Computed values

the MoSi2(110)/F/MoSi2(110) contact (C11b leads, 11.3 F atoms/nm²) (listed from the bottom up, close-packed rows parallel) was studied in r2SCAN meta-GGA (remark: an idealized interface), where its mean Bader charge of the interlayer's F atoms equals -0.89 e, its smallest distance between an fluorine atom and any silicon atom equals 1.61 Å and its smallest distance between an fluorine atom and any molybdenum atom equals 2.28 Å.
Within r2SCAN meta-GGA, the body-centred cubic W(110) / F / body-centred cubic W(110) stack with F at 7 × 10¹⁴ cm⁻² (listed from the bottom up, close-packed rows parallel) (remark: an idealized interface) is found to have a mean Bader charge of the interlayer's F atoms of -0.75 e and a smallest distance between an fluorine atom and any tungsten atom of 2.05 Å.